With hybrid DFT (HSE06), we obtain for Mg$_{5}$ZnGeO$_{8}$ [Immm, #71] (remark: doubtful: it includes the strain energy of another functional's geometry) a mixing enthalpy with respect to Fm-3m Mg$_{6}$GeO$_{8}$ and Fm-3m Zn$_{6}$GeO$_{8}$ of -1.076 meV per atom.